We ran r²SCAN on Cs$_{2}$Au$_{5}$In$_{8}$ (R-3m) and found that its formation energy is -0.29 eV/atom.
When WMo$_{2}$Sb$_{4}$AsTe$_{2}$ (I4/mmm) is calculated with r2SCAN+rVV10, the formation energy is -0.09 eV/atom.
Experimentally, Ga2S3 (Cc) has a formation enthalpy of -122.8 kcal/mol, or -1.065 eV/atom (298 K). When Ga2S3 (R-3m) is calculated with rev-vdW-DF2, the formation energy is -0.58 eV/atom.
We ran r2SCAN+rVV10 on MgAs$_{2}$Te$_{4}$ (R-3m) and found that its formation energy is -0.26 eV/atom.
We ran r2SCAN+rVV10 on Lu$_{2}$IrIn (Fm-3m) and found that its formation energy is -0.69 eV/atom.
When magnesium polonide (MgPo) (P6$_{3}$/mmc) is calculated with r2SCAN+rVV10, the formation energy is -0.71 eV/atom.
When Rb$_{2}$AgVSe$_{4}$ (Fddd) is calculated with r2SCAN+rVV10, the formation energy is -1.01 eV/atom.
When ZnSc$_{6}$N$_{4}$ (I4/mmm) is calculated with r²SCAN, the formation energy is -1.65 eV/atom.
When Mg$_{2}$AlSi$_{2}$ (P-3m1) is calculated with r²SCAN, the formation energy is 0.19 eV/atom.
When CdZn$_{2}$(CN$_{2}$)$_{3}$ (F222) is calculated with r²SCAN, the formation energy is -0.08 eV/atom.
When ScAg2In (Fm-3m) is calculated with r²SCAN, the formation energy is -0.34 eV/atom.
When CoNiBe$_{2}$ (Fm-3m) is calculated with GGA-PBEsol, the formation energy is -0.43 eV/atom.
We ran r²SCAN on Ca$_{5}$Bi$_{3}$Ti$_{3}$Ta$_{5}$O$_{28}$ (P1) and found that its formation energy is -3.00 eV/atom.
We ran r²SCAN on HoS$_{2}$ (P4/nmm) and found that its formation energy is -1.92 eV/atom.
When AgThNb2O3N3 (R3) is calculated with HSE, the formation energy is -1.66 eV/atom.
We ran r²SCAN on ZnBeO$_{2}$ (Pna2$_{1}$) and found that its formation energy is -2.27 eV/atom.
We ran HSE on B$_{4}$As$_{3}$P (P-4m2) and found that its formation energy is -0.19 eV/atom.
We ran r2SCAN+rVV10 on W$_{2}$Ir$_{3}$B$_{5}$ (Imm2) and found that its formation energy is -0.38 eV/atom.
We ran r²SCAN on Mg$_{2}$Cd$_{2}$InAsSe$_{4}$ (R3m) and found that its formation energy is -0.96 eV/atom.
We ran r2SCAN+rVV10 on CuSbTe (C2/m) and found that its formation energy is 0.03 eV/atom.
We ran r2SCAN+rVV10 on SrAlH$_{5}$ (P2$_{1}$2$_{1}$2$_{1}$) and found that its formation energy is -0.43 eV/atom.
We ran r2SCAN+rVV10 on arsenopyrite-type FeAsSe and found that its formation energy is -0.28 eV/atom.
When GeSiSe$_{4}$ (I-4) is calculated with r²SCAN, the formation energy is -0.41 eV/atom.
When NbSI$_{3}$ (C2) is calculated with r2SCAN+D4, the formation energy is -0.66 eV/atom.
When LiHg2GaSe4 (I-42m) is calculated with HSE06+D3, the formation energy is -0.66 eV/atom.
We ran revTPSS on TaZn$_{3}$ (Pm-3m) and found that its formation energy is -0.09 eV/atom.
We ran r²SCAN on Cu$_{2}$AuVSe$_{4}$ (P-42c) and found that its formation energy is -0.48 eV/atom.
When BaYZrN3 (C2/c) is calculated with HSEsol, the formation energy is -1.60 eV/atom.
When Cu$_{2}$Ga$_{2}$Se$_{3}$S (C2) is calculated with HSE, the formation energy is -0.66 eV/atom.
When CsCu3Se2 (C2/m) is calculated with r2SCAN+rVV10, the formation energy is -0.53 eV/atom.
When GeOsS (P2$_{1}$2$_{1}$2$_{1}$) is calculated with r2SCAN+rVV10, the formation energy is -0.31 eV/atom.
We ran r²SCAN on MnNi$_{7}$ (Fm-3m) and found that its formation energy is -0.08 eV/atom.